An interstitial P atom (P_i) in As2Te2S (R-3m) was studied in the study of a defect (r²SCAN+rVV10, against HSE06's band edges), where its defect's formation energy in mid-gap, under the growth that favours it equals 2.10 eV and its interstitial's formation energy in mid-gap, from its element equals 1.90 eV.
Within the study of a defect (r²SCAN, against HSE06's band edges), an interstitial Li atom (Li_i) in β-zinc diphosphide is found to have a defect's formation energy in mid-gap, under the growth that favours it of 0.75 eV and an interstitial's formation energy in mid-gap, from its element of -0.38 eV.